amorphous Ga-Zn mixed oxide with a molar Ga-to-Zn ratio of 1:5, Zn atom (bonded to 4 O; 3.95 Å from the defect) at interstitial H (charge +1; as a hydroxyl; nearest metals Zn at 2.4 Å, Ga at 2.5 Å, Zn at 2.6 Å, Zn at 2.6 Å and Zn at 2.8 Å) | r²SCAN (remark: not checked against measurements; a learned potential made the glass; includes a lasting rearrangement of the glass; without the cell's charged background, about 0.2 eV higher per unit of positive charge; with the core hole its sign may differ) | initial-state Zn 1s binding energy relative to the average for zinc in the defect-free film -0.08 eV | Zn 1s BE shift (initial state only, same atom, defective minus pristine) -0.06 eV